Computed values

monoclinic aluminum indium gallium oxide (AlInGa₂O₆) [Cm]
functional: SCAN+rVV10
enthalpy of mixing ΔH_mix from the Cmc21 end members InGaO₃ and AlGaO₃: 30.10 meV atom⁻¹